Computed values

According to r²SCAN, Ga₅Cu₃Sr₂ (P-4m2, No. 115) has a states at the Fermi level per eV per atom of its element (Sr 4d) of 0.36, a states at the Fermi level per eV per atom of its element (Cu 3d) of 0.087, a states at the Fermi level per eV per atom of its element (Ga 4s) of 0.066 and a states at the Fermi level per eV per atom of its element (Ga 4p) of 0.34. According to r²SCAN, GaYSi (Imma, No. 74) has a states at the Fermi level per eV per atom of its element (Y 4d) of 0.35, a states at the Fermi level per eV per atom of its element (Ga 4s) of 0.015, a states at the Fermi level per eV per atom of its element (Ga 4p) of 0.086 and a states at the Fermi level per eV per atom of its element (Si 3p) of 0.12. At the r²SCAN level, Ti₅N₂ (C2/c, No. 15) shows a states at the Fermi level per eV per atom of its element (Ti 3d) of 0.67 and a states at the Fermi level per eV per atom of its element (N 2p) of 0.051. According to r²SCAN+rVV10, La14CSb8O7 (P4bm) has a states at the Fermi level per eV per atom of its element (La 5d) of 0.11, a states at the Fermi level per eV per atom of its element (La 4f) of 0.022, a states at the Fermi level per eV per atom of its element (C 2p) of 0.77, a states at the Fermi level per eV per atom of its element (Sb 5s) of 0.001, a states at the Fermi level per eV per atom of its element (Sb 5p) of 0.086 and a states at the Fermi level per eV per atom of its element (O 2p) of 0.010. According to r²SCAN, Al₂Au₅La (Immm, No. 71) has a states at the Fermi level per eV per atom of its element (La 5d) of 0.62, a states at the Fermi level per eV per atom of its element (La 4f) of 0.11, a states at the Fermi level per eV per atom of its element (Au 5d) of 0.082 and a states at the Fermi level per eV per atom of its element (Al 3p) of 0.46. At the r²SCAN level, Al₄TiZr (F-43m, No. 216) shows a states at the Fermi level per eV per atom of its element (Zr 4d) of 0.45, a states at the Fermi level per eV per atom of its element (Ti 3d) of 0.59 and a states at the Fermi level per eV per atom of its element (Al 3p) of 0.019. According to r²SCAN, Zn₃Au₆Ag (P2₁/m, No. 11) has a states at the Fermi level per eV per atom of its element (Ag 4d) of 0.043, a states at the Fermi level per eV per atom of its element (Au 5d) of 0.072 and a states at the Fermi level per eV per atom of its element (Zn 3d) of 0.006. According to r²SCAN, Sc10In3Sb3 (P-62m) has a states at the Fermi level per eV per atom of its element (Sc 3d) of 0.69, a states at the Fermi level per eV per atom of its element (In 5s) of 0.005, a states at the Fermi level per eV per atom of its element (In 5p) of 0.18, a states at the Fermi level per eV per atom of its element (Sb 5s) of 0.007 and a states at the Fermi level per eV per atom of its element (Sb 5p) of 0.050. According to r²SCAN, Ni₄MnCe (F-43m, No. 216) has a states at the Fermi level per eV per atom of its element (Ce 5d) of 0.28, a states at the Fermi level per eV per atom of its element (Ce 4f) of 0.75, a states at the Fermi level per eV per atom of its element (Mn 3d) of 0.23 and a states at the Fermi level per eV per atom of its element (Ni 3d) of 0.26. At the r²SCAN level, GaRuCrTi (F-43m, No. 216) shows a states at the Fermi level per eV per atom of its element (Ti 3d) of 0.075, a states at the Fermi level per eV per atom of its element (Cr 3d) of 0.057, a states at the Fermi level per eV per atom of its element (Ru 4d) of 0.010, a states at the Fermi level per eV per atom of its element (Ga 4s) of 0.003 and a states at the Fermi level per eV per atom of its element (Ga 4p) of 0.005. At the r²SCAN+rVV10 level, Ta₂CuSe₆ (C2/m, No. 12) shows a states at the Fermi level per eV per atom of its element (Cu 3d) of 0.51, a states at the Fermi level per eV per atom of its element (Ta 5d) of 0.48 and a states at the Fermi level per eV per atom of its element (Se 4p) of 0.39. At the r²SCAN level, Heusler GaCu₂Sc (Fm-3m, No. 225) shows a states at the Fermi level per eV per atom of its element (Sc 3d) of 0.66, a states at the Fermi level per eV per atom of its element (Cu 3d) of 0.091, a states at the Fermi level per eV per atom of its element (Ga 4s) of 0.017 and a states at the Fermi level per eV per atom of its element (Ga 4p) of 0.26. According to r²SCAN, In₂Ba₈Si (C2/m, No. 12) has a states at the Fermi level per eV per atom of its element (Ba 5d) of 0.32, a states at the Fermi level per eV per atom of its element (In 5s) of 0.017, a states at the Fermi level per eV per atom of its element (In 5p) of 0.35 and a states at the Fermi level per eV per atom of its element (Si 3p) of 0.17. According to r²SCAN, Ag₃IrBa₆ (P2₁/c, No. 14) has a states at the Fermi level per eV per atom of its element (Ba 5d) of 0.63, a states at the Fermi level per eV per atom of its element (Ir 5d) of 0.12 and a states at the Fermi level per eV per atom of its element (Ag 4d) of 0.014. According to r²SCAN, La3MgPt8 (R3m) has a states at the Fermi level per eV per atom of its element (La 5d) of 0.34, a states at the Fermi level per eV per atom of its element (La 4f) of 0.060 and a states at the Fermi level per eV per atom of its element (Pt 5d) of 0.30. At the r²SCAN level, Rh₃Mg₂As (R-3m, No. 166) shows a states at the Fermi level per eV per atom of its element (Rh 4d) of 0.70, a states at the Fermi level per eV per atom of its element (As 4s) of 0.019 and a states at the Fermi level per eV per atom of its element (As 4p) of 0.28. At the r²SCAN level, SnIn₃Mg₂ (Fmmm, No. 69) shows a states at the Fermi level per eV per atom of its element (In 5s) of 0.12, a states at the Fermi level per eV per atom of its element (In 5p) of 0.32, a states at the Fermi level per eV per atom of its element (Sn 5s) of 0.084 and a states at the Fermi level per eV per atom of its element (Sn 5p) of 0.37. According to r²SCAN, Sn₃Sc₁₀As₃ (P-62m, No. 189) has a states at the Fermi level per eV per atom of its element (Sc 3d) of 0.91, a states at the Fermi level per eV per atom of its element (Sn 5s) of 0.004, a states at the Fermi level per eV per atom of its element (Sn 5p) of 0.071, a states at the Fermi level per eV per atom of its element (As 4s) of 0.004 and a states at the Fermi level per eV per atom of its element (As 4p) of 0.042. According to r²SCAN, Au₃PtMg₄ (P4/mmm, No. 123) has a states at the Fermi level per eV per atom of its element (Pt 5d) of 0.25 and a states at the Fermi level per eV per atom of its element (Au 5d) of 0.044. According to r²SCAN, Rh₂ScGe (P4/mmm, No. 123) has a states at the Fermi level per eV per atom of its element (Sc 3d) of 0.23, a states at the Fermi level per eV per atom of its element (Rh 4d) of 0.30, a states at the Fermi level per eV per atom of its element (Ge 4s) of 0.10 and a states at the Fermi level per eV per atom of its element (Ge 4p) of 0.18. At the r²SCAN level, Hf₆CP₂ (P2₁/c, No. 14) shows a states at the Fermi level per eV per atom of its element (Hf 5d) of 0.66, a states at the Fermi level per eV per atom of its element (C 2p) of 0.087 and a states at the Fermi level per eV per atom of its element (P 3p) of 0.075. At the r²SCAN level, AlCoFeSi (F-43m, No. 216) shows a states at the Fermi level per eV per atom of its element (Fe 3d) of 0.38, a states at the Fermi level per eV per atom of its element (Co 3d) of 0.27, a states at the Fermi level per eV per atom of its element (Al 3p) of 0.054 and a states at the Fermi level per eV per atom of its element (Si 3p) of 0.064. At the r²SCAN level, In₃Pd₄Zr₂ (P-3m1, No. 164) shows a states at the Fermi level per eV per atom of its element (Zr 4d) of 0.97, a states at the Fermi level per eV per atom of its element (Pd 4d) of 0.26, a states at the Fermi level per eV per atom of its element (In 5s) of 0.038 and a states at the Fermi level per eV per atom of its element (In 5p) of 0.25. At the r²SCAN level, Rh₅TiSc₂B₂ (P4/mbm, No. 127) shows a states at the Fermi level per eV per atom of its element (Sc 3d) of 0.12, a states at the Fermi level per eV per atom of its element (Ti 3d) of 0.29, a states at the Fermi level per eV per atom of its element (Rh 4d) of 0.23 and a states at the Fermi level per eV per atom of its element (B 2p) of 0.10.